Calculated properties

crystal; symmetry; system; theory; remark; volume [Å³ per atom]
Al2Ti2O7; C2/c; +1.5% uniaxial strain along [001]; PET-OMAD-S (machine-learned potential); -; 12.2
intermetallic TaCu₂; Immm, No. 71; -; PET-OMat-S (machine-learned potential); doubtful: it relaxed to a cell whose proportions differ from the given one's by over 8%; 14.0
CuScAlSe₂Te₂; C2, No. 5; -; DFT-PBEsol; -; 25.9
Ba₃Ag₃Cd₂GaGe₆; F222, No. 22; -; DFT-PBEsol; -; 22.8